Computed values

When Cd3Zn2SeTe4 (Imm2) is calculated with PBEsol, the CBM effective mass is 0.06 m₀. We ran vdW-DF-cx on MnSn2O2Cl2 (C2/m) (remark: not the ground state) and found that its CBM effective mass is 0.71 m₀. When SrSiAs2 (I-42d, no. 122) is calculated with r2SCAN, the CBM effective mass is 0.39 m₀. We ran mBEEF on Al4GaP2As3 (Cm, no. 8) (remark: doubtful) and found that its CBM effective mass is 0.35 m₀. We ran WC on BaSrCa4O6 (C2/m, no. 12) (remark: doubtful) and found that its CBM effective mass is 0.60 m₀. When Cd3AlGa2As3Se3 (Cm, no. 8) is calculated with HSE06, the CBM effective mass is 0.08 m₀. When AcAt3 (P63/m, no. 176) is calculated with HSE06, the CBM effective mass is 0.70 m₀. We ran TASK on AlMg2SbO6 (R3, no. 146) and found that its CBM effective mass is 0.53 m₀. We ran HSE06 on ordered In0.8Ga0.2As (I-4, no. 82) and found that its CBM effective mass is 0.03 m₀. We ran mBJ on Cd4Mg3ZnO8 (P1, no. 1) and found that its CBM effective mass is 0.37 m₀. When BaV2F6 (P-31m) is calculated with r2SCAN (remark: not the ground state), the CBM effective mass is 0.55 m₀. We ran r2SCAN+D3(BJ) on LaTlI (P-3m1, no. 164) and found that its CBM effective mass is 0.78 m₀. We ran HSE06 on Cs4F3Br (Pmmm, no. 47) and found that its CBM effective mass is 0.43 m₀. We ran r2SCAN+D3(BJ) on As3PTe6 (Cm) (remark: doubtful: the gap is so narrow that the bands may be inverted) and found that its CBM effective mass is 0.08 m₀. When Pb2CdI6 (P-31m, no. 162) is calculated with PBEsol+D3(BJ) (remark: doubtful), the CBM effective mass is 0.61 m₀. We ran r2SCAN on Cd3Hg3S2Se4 (P1) (remark: doubtful: the gap is so narrow that the bands may be inverted) and found that its CBM effective mass is 0.03 m₀. We ran rVV10 on a two-dimensional crystal of NiO2 (P63mc, no. 186) (3-layer stack) and found that its CBM effective mass is 0.85 m₀. We ran LDA on Zn5SSe2Te2 (I-4m2, no. 119) and found that its CBM effective mass is 0.09 m₀. We ran PBEsol on Fr3IrF6 (Fm-3m) and found that its CBM effective mass is 0.36 m₀. We ran r2SCAN+D3(BJ) on Hf2ZrPt2Se10 (Cm, no. 8) and found that its CBM effective mass is 0.58 m₀. When TaOI2 (C2/m, no. 12) is calculated with HSE06+D3, the CBM effective mass is 0.80 m₀. We ran mTASK on Ag2HfCl6 (P-31m, no. 162) (remark: doubtful) and found that its CBM effective mass is 1.40 m₀. We ran r2SCAN on Pb4SnSe4Te (Cm, no. 8) (remark: doubtful) and found that its CBM effective mass is 0.14 m₀. We ran r2SCAN on MgLa2HfO6 (R-3, no. 148) and found that its CBM effective mass is 2.56 m₀.